formula & symmetry & case & method & remark & calculated widest gap near the Fermi level [eV] & calculated gap between filled and empty levels [eV] & experiment \\
\hline
tavorite-type FeSO$_{4}$F & C2/c & Mn$_{Fe}$, 1 of 4 replaced & r2SCAN & not the ground state; doubtful & 1.028 & 1.028 & - \\
rhombohedral Bi$_{2}$Se$_{3}$ & R$\bar{3}$m & - & HSE06+D3(BJ) & - & 0.586 & 0.586 & band gap = 0.27 eV (tetradymite, 298 K) \\